PBEsol run on Ca2IrCuN [No. 123], antimony at the iridium position, 1 in every 6 substituted finished: N(E) within ~0.4 eV of E_F = 0.340 states/eV per atom
rVV10 run on WTiSn2S8 [No. 12] finished: N(E) within ~0.4 eV of E_F = 0.423 states/eV per atom
LDA (VWN) run on TiPd2 [I4/mmm], In substituting for Ti, 1 in 9 finished: N(E) within ~0.4 eV of E_F = 0.645 states/eV per atom
r2SCAN+SOC run on La8P3Se5 [No. 166], neutral selenium-site vacancy (site 1 of 3), 32-atom host supercell finished: N(E) within ~0.4 eV of E_F = 0.469 states/eV per atom
revTPSS run on W5MoNi2 [P-4m2] finished: N(E) within ~0.4 eV of E_F = 1.032 states/eV per atom
r2SCAN run on CrCo2Zn2 [I4/mmm] finished: N(E) within ~0.4 eV of E_F = 0.683 states/eV per atom
HSE06 run on Hf4RhCu [No. 123] finished: N(E) within ~0.4 eV of E_F = 0.493 states/eV per atom
HSE06 run on Sc4PdZnAl2 [No. 166], neutral zinc-on-scandium antisite defect (next to 4 Al, 1 Pd and 3 Zn), 32-atom host supercell finished: N(E) within ~0.4 eV of E_F = 0.436 states/eV per atom
MS-B86bl run on ScZr9In2 [No. 123], lead at the indium position, 1 in every 4 substituted finished: N(E) within ~0.4 eV of E_F = 1.137 states/eV per atom
r2SCAN run on Zr6GaSb2 [No. 189] finished: N(E) within ~0.4 eV of E_F = 0.421 states/eV per atom, Voigt–Reuss–Hill shear modulus = 62.44 GPa, aggregate Young's modulus Y (VRH) = 159.1 GPa, C11 = 209.3 GPa, C12 = 83.48 GPa, C13 = 80.79 GPa
r2SCAN+SOC run on La2PdCu3Ge4 [P-4m2], neutral Ge vacancy (site 2 of 3), 30-atom cell finished: N(E) within ~0.4 eV of E_F = 0.434 states/eV per atom
HSE06 run on Ba3ScHf2O9 [No. 164], tin at the hafnium position, 1 in every 4 substituted finished: N(E) within ~0.4 eV of E_F = 0.496 states/eV per atom